Within HSE, Cs4V2S5 (space group Cm) is found to have a net spin moment of 0.36 μB/atom.